Calculated properties

| Formula | Symmetry | Case | Method | Remark | Conduction band minimum below the vacuum level [eV] | lab value |
|---|---|---|---|---|---|---|
| Cs2VCl4Br2 | No. 139 | (101) surface plane, 11.9 Å film | HSE06 | - | 4.9 | - |
| CsNa2Bi | Fm-3m | (110) surface, 11.5 Å film | LDA | - | 2.6 | - |
| rubidium chromium selenide RbCrSe2 | No. 166 | (11-20) surface plane, 7.6 Å film | r²SCAN | - | 3.2 | - |
| yttrium cobalt bromide Y6CoBr10 | No. 2 | (001) surface plane, 8.4 Å film | HISS | - | 3.3 | - |
| ZnIn4P4S | No. 160 | (11-20) surface plane, 6.2 Å film | PBEsol | - | 4.6 | - |
| cesium lithium bismuth bromide CsLi2BiBr6 | No. 148 | (11-20) surface plane, 10.4 Å film | r²SCAN | - | 3.8 | - |
| lithium barium calcium phosphide Li2BaCaP2 | No. 164 | (11-20) surface plane, 6.6 Å film | SCAN+rVV10 | - | 2.4 | - |
| cesium potassium sodium telluride CsKNa2Te2 | No. 164 | (10-10) surface plane, 4.6 Å film | mBEEF | - | 2.2 | - |
| LiAlP2S6 | No. 15 | sheet, 2 layers | rev-vdW-DF2 | - | 3.9 | - |
| strontium copper arsenide SrCuAs | - | (11-20) film, about 8 Å thick (on the ordered crystal's own axes), with P for the outermost As | HSE06 | - | 2.4 | - |
| indium gallium telluride InGa2Te3 | No. 12 | sheet, 1 layer | rev-vdW-DF2 | - | 4.0 | - |
| CsPO2H2 | Pnma | (100) surface, 12.7 Å film | r²SCAN | - | 0.3 | - |
| Au2BrI | No. 101 | sheet, 4 layers | HSE06+D3(BJ) | doubtful | 2.7 | - |
| β-AgGaO2 | - | (010) surface plane, 7.1 Å film | r²SCAN | - | 5.3 | - |
| Ga3Al2P3Sb2 | No. 160 | (11-20) surface plane, 4.0 Å film | HISS+SOC | doubtful: this k-mesh is coarse for a metal | 3.5 | - |
| theta-Al2O3 | - | (100) surface plane, 17.2 Å film | r²SCAN | - | 1.9 | Al2O3 (phase not stated): electron affinity 1.35 eV |
| MgZn3SSe3 | No. 156 | (11-20) surface plane, 9.9 Å film | LDA | - | 4.1 | - |
| strontium cobalt technetium oxide Sr2CoTcO6 | No. 87 | (100) surface plane, 10.9 Å film | HSE06 | not the ground state | 4.3 | - |
| ZrSi2O6 | C2/c | (001) surface, 7.6 Å film | r²SCAN | - | 2.7 | - |
| Cd4HgSTe4 | No. 160 | (11-20) surface plane, 6.8 Å film | HSE06 | - | 3.7 | - |
| Mg2SSe | No. 122 | (110) surface plane, 12.3 Å film | PBEsol+D3(BJ) | - | 3.4 | - |
| NaN3 | R-3m | (11-20) surface, 10.9 Å film | r2SCAN+rVV10 | - | 1.0 | - |
| lithium tin bromide LiSnBr3 | No. 161 | (11-20) surface plane, 3.6 Å film | HSE06 | - | 2.7 | - |
| HfSeTe | Pm | sheet, 2 layers | HSE06+D3(BJ) | doubtful | 4.8 | - |
| RhPoBr | C2/m | sheet, 2 layers | optB88-vdW | - | 4.3 | - |
| SnSSe | P63mc | sheet, 4 layers | PBE0@PBE | doubtful | 5.7 | - |
| WMoSTe3 | P21/m | sheet, 1 layer | HSEsol | doubtful | 4.0 | - |
| SnGeSi | No. 74 | (010) surface plane, 8.4 Å film, hydrogen-capped | LDA | - | 3.7 | - |
| strontium zirconium tin oxide Sr2ZrSnO6 | No. 14 | (010) surface plane, 11.5 Å film | r2SCAN+D3(BJ)-ATM | - | 2.9 | - |
| HfSn4SSe9 | - | sheet | HSE06 | doubtful | 5.4 | - |
| Hf2PtS3Se3 | Cm | sheet, 2 layers | rVV10 | doubtful | 5.0 | - |
| InGaS2 | P63mc | sheet, 3 layers | PBEsol+D3(BJ) | doubtful | 5.3 | - |